Simulation summary

gaseous WOCl4(thf), name: tetrachlorooxo(tetrahydrofuran)tungsten
functional: ωB97X-D3(BJ)
W Hirshfeld charge: 0.64 e
Hirshfeld charge of the monatomic O ligand on the W center: -0.23 e
q_Hirshfeld per Cl atom: -0.15 e
Hirshfeld charge on the tetrahydrofuran ligand: 0.18 e